Task: estimate the CHGNet 0.3.0 (machine-learned potential) result for Tl$_{2}$MnF$_{6}$ (No. 164).
Answer: volume 16.6 Å^3/atom

Q: What does r2SCAN give for ordered Cd$_{0.25}$Hg$_{0.75}$S (No. 160)?
A: The E$_{f}$ is -0.34 eV/atom.

Q: What does PET-OMat-S (machine-learned potential) give for MoPd$_{3}$Si$_{5}$ (No. 156)?
A: The elastic modulus C$_{44}$ is 30.89 GPa, the VRH Poisson's ratio is 0.421, the longitudinal acoustic velocity (polycrystalline average) is 5.015 km s⁻¹, the v$_{t}$ (polycrystal) is 1.848 km s⁻¹ and the Debye temperature from elastic wave velocities is 246.0 K.

Task: estimate the HSE06 result for Fe$_{5}$Pt$_{4}$Ni (No. 123).
Answer: volume 13.8 Å^3/atom

Q: What does HISS give for Ti$_{4}$RuNiAl$_{6}$ (No. 44)?
A: The volume is 14.7 Å^3/atom.

Task: estimate the r2SCAN result for N (No. 71).
Answer: electron band mass 2.29 m0

Task: estimate the rev-vdW-DF2 result for Nb$_{2}$WCo$_{4}$Ni (No. 47).
Answer: DOS near E$_{F}$ (about ±0.2 eV) 0.949 states/eV per atom

Task: estimate the r2SCAN result for W$_{2}$MnPtNi$_{2}$ (No. 99).
Answer: magnetic moment 0.00 μB/atom

Task: estimate the WC result for Na2YScTe4 (P2/m) (remark: doubtful: it includes the strain energy of another functional's geometry).
Answer: E$_{f}$ -1.27 eV/atom

Task: estimate the TASK result for AuS$_{2}$Cl (No. 20).
Answer: electron band mass 0.71 m0

Q: What does GLLB-SC give for MgCdZn4Se6 (P3m1) (-2.25% uniaxial strain along [1-100])?
A: The electron band mass is 0.13 m0.

Q: What does MS-PBEl give for Sr$_{6}$Pt$_{2}$Au (No. 162) (+2.4% biaxial strain in the (0001) plane)?
A: The strain energy is 5.836 meV atom⁻¹ and the direction-averaged in-plane stress σ$_{ip}$ (positive for tension) is 0.960 GPa.